DFT results

SiO$_2$ over Si$_3$N$_4$, N atom (bonded to 2 Si at 1.63 Å with an angle of 121°; 3.8 Å from the defect's centre; 3.4 Å into the amorphous Si3N4 from the interface) at a Si dangling bond (backed by three N) with B in place of the Si (charge -2; 6.6 Å into the amorphous Si3N4 from the interface) in a stack by r2SCAN ΔSCF on HSE06 geometries (remark: atoms' shifts narrowly missed their lab check; one small model of the interface; its carriers may lie in a trap of the stack's own) => ΔBE(N 1s) vs. the interior mean of defect-free amorphous Si$_3$N$_4$ -3.20 eV
clean hexagonal La$_2$O$_3$(0001), ordered monolayer of the phosphonic acid C12H27O3P (R-PO(OH)2 → RPO3H* + H*, R = dodecyl, H* on a surface anion) by rev-vdW-DF2 (remark: this kind of calculation missed its lab check; at one density or more, protons moved, so the layer isn't quite the equation's product; at one density or more, includes a rearrangement of the surface) => surface coverage that minimizes the energy per molecule (out of 2.99, 3.74 and 4.99) 2.99 molecules/nm²
lone Rh adatom on stepped Pd(111) at the B step (triangular microfacet) by transition-state theory on RPBE with PBEsol's prefactor (remark: the same calculation in r2SCAN+rVV10 missed its lab check on barriers; the adatom is metastable, as it's lower once it enters or rearranges the surface; the slab's magnetism may be an artefact) => on-terrace surface-diffusion hopping rate per path at 25 °C 9.3e+10 s⁻¹
non-crystalline In–Ga–Zn oxide with [In]:[Ga]:[Zn] = 1:3:6, Zn atom (bonded to 3 O at 1.83 to 2.10 Å), quenched sample no. 8, free of defects by r2SCAN with semicore states (remark: such values missed their lab check; a learned potential made the glass; the sign means little, as η is near 1) => ⁶⁷Zn C_Q 52.6 MHz
ordered Sc$_{0.125}$Al$_{0.875}$N (Cm), $\mathrm{Cd_{Al}}$, alloy with ordered site occupancy, 2a crystallographic site with 4 adjacent nitrogen atoms, 1.91 Å away on average by DD-RSH-CAM (remark: this method missed its lab check on levels) => luminescence band width at 300 K for capture of an electron by the defect with charge 0 0.52 eV
the reaction 4 Al(CH3CH(CH2)CH3)3(g) + 9/2 [Cu(Me-amd)]2(g) → Cu9Al4(s) + 9 HMe-amd(g) + 12 CH3C(CH2)CH3(g) + 3/2 H2(g), HMe-amd: N,N'-dimethylacetamidine, Me-amd: N,N'-dimethylacetamidinate by ωB97M-V with measured sublimation enthalpies and rev-vdW-DF2's formation energy of the solid (remark: this method missed its lab check) => heat of reaction at 298 K (ΔH) -0.24 eV
TiB2 (P6/mmm), dissolved Be, rich limits set by the pure elements or spontaneous vacancies, ignoring other compounds by RPBE on r2SCAN geometries (remark: not checked against measurements; may not be converged with the cell's size; this route is in doubt) => Ti-rich equilibrium activation enthalpy of interstitial diffusion, with its most stable site as the zero of energy 6.68 eV, B-rich equilibrium activation enthalpy of interstitial diffusion, with its most stable site as the zero of energy 5.38 eV
Nb in place of one Mo atom in the top plane of the Mo(100) surface by rev-vdW-DF2 (remark: this method missed its lab check on pure metals; a whole plane shifted sideways, so it may depend on the slab's size) => Nb-for-Mo substitution energy vs. solid niobium and molybdenum -0.50 eV, seg. energy (ref. like site at depth 4.6 Å, negative favors this site) -0.29 eV